First-principles data

| crystal | space group | case | theory | mean separation of the defect's nitrogen atom from 2 neighbouring carbon atoms [angstrom] |
|---|---|---|---|---|
| carbon (C) | Fd-3m, cubic | Ge–N complex (Ge_C–N_C), charge state 0, Cs symmetry | RPBE at r²SCAN's lattice | 1.430 |